{"compound": "4H-SiC", "space_group": "P63mc", "system": "Er replacing C, 4H, C(k) site, q = +2, 1 unpaired electron, off-center Er, phonon-carrier scattering neglected, directionally averaged", "method": "PBEsol (partly with r²SCAN force constants) + T-matrix and Boltzmann transport", "remark": "the same calculation in r2SCAN missed its lab check on dopants that give free carriers; the defect's scattering is probably a little low; leaves out scattering by the defect's spin or reorientation; from a small supercell, whose images affect the defect strongly", "lattice heat conductivity for 1 × 10¹⁷ defects per cubic centimetre at room temperature [W/(m·K)]": 416, "phononic thermal conductivity at room temperature with 1 × 10¹⁸ defects per cubic centimeter [W/(m·K)]": 368, "κph (T = 300 K, n_def = 1 × 10¹⁹ cm⁻³) [W/(m·K)]": 227, "phonon thermal conductivity at room temperature and a defect density of 1 × 10²⁰ cm⁻³ [W/(m·K)]": 78.1}